crystal, case, method, remark, result
monoclinic ZrO2(-111) hydroxylated to 4.5 bridged OH groups/nm², "I atom (bonded to Hf, and to Zr of the surface; accepting an H bond from O; one of 2 alike) of intact adsorbed HfI4, surface concentration Γ = 0.75 nm⁻²", r2SCAN ΔSCF on r2SCAN+rVV10 geometries, not checked against measurements; a bond of the surface opens, I 3d5/2 binding energy shift relative to I bonded to Hf in gas-phase HfI4 -2.32 eV; ΔBE_initial(I 3d5/2) vs. I bonded to Hf in HfI4(g) -1.23 eV; final-state relaxation contribution to the I 3d5/2 chemical shift from iodine bonded to hafnium in the free HfI4 molecule -1.09 eV
bare Ir(111), "I atom (bonded to Ti, and to 2 Ir of the surface; one of 2 alike) of intact adsorbed TiI4, coverage 0.98 per nm²", RPBE ΔSCF on r2SCAN+rVV10 geometries, "not checked against measurements; partly dissociated, with a bond stretched by over 18%; at best metastable, as a reacted form is lower", "core-level I 3d5/2 binding-energy shift (relative to I bonded to Ti in gaseous titanium tetraiodide, after adding the adsorbate-free surface's work function) -0.99 eV"
"Si(100)-(2×1), with one F on each dimer atom", "I atom (in H2ISi; bonded to Si) of reacted SiH2I2 (split into FH2ISi (with F from the slab, with no bond to the surface) and I (on Si)), coverage 0.85 per nm²", PBEsol ΔSCF on r2SCAN+rVV10 geometries, not checked against measurements; other products may be lower, I 3d5/2 binding energy shift relative to I bonded to Si in gas-phase SiH2I2 -0.66 eV
"clean In2O3(111) (bixbyite, space group Ia-3)", "I atom (bonded to 2 In of the surface) of reacted SiH2I2 (split into H2ISi (on O) and I (on In)), surface concentration Γ = 0.56 nm⁻²", HSE06 ΔSCF on r2SCAN+rVV10 geometries, not checked against measurements; other products may be lower, I 3d5/2 binding energy shift relative to I bonded to Si in gas-phase SiH2I2 -2.11 eV
gaseous germanium tetraiodide (GeI4), "I atom (bonded to Ge; one of 4 alike), isolated molecule", all-electron r2SCAN ΔSCF on r2SCAN+rVV10 geometries, -, I 3d5/2 binding energy shift relative to I bonded to H in gas-phase HI -1.04 eV
clean Si-Co-Si trilayer-terminated CoSi2(111), "I atom (in HfI3; bonded to Hf) of reacted HfI4 (split into HfI3 (on Co and Si) and I (on Co and Si)), surface concentration Γ = 0.91 nm⁻²", PBEsol ΔSCF on r2SCAN+rVV10 geometries, not checked against measurements; other products may be lower, I 3d5/2 binding energy shift relative to I bonded to Hf in gas-phase HfI4 (work function of the adsorbate-free surface added) -2.11 eV
"OH- and H-passivated Ge(100)-2×1 (one of each per dimer, OH lining one side of the row and H the other)", "I atom (bonded to Ge of the surface) of reacted SiH2I2 (split into H3IO2Si (with H2O2 from the slab, with no bond to the surface), H (on Ge) and I (on Ge)), surface concentration Γ = 0.78 nm⁻²", HSE06 ΔSCF on r2SCAN+rVV10 geometries, not checked against measurements; other products may be lower, I 3d5/2 binding energy shift relative to I bonded to Si in gas-phase SiH2I2 -2.25 eV
adsorbate-free Cu(111), "I atom (bonded to H, and to Cu of the surface) of intact adsorbed HI, surface concentration Γ = 1.14 nm⁻²", PBEsol ΔSCF on r2SCAN+rVV10 geometries, "not checked against measurements; at best metastable, as a reacted form is lower", I 3d5/2 binding energy shift relative to I bonded to H in gas-phase HI (work function of the adsorbate-free surface added) -1.92 eV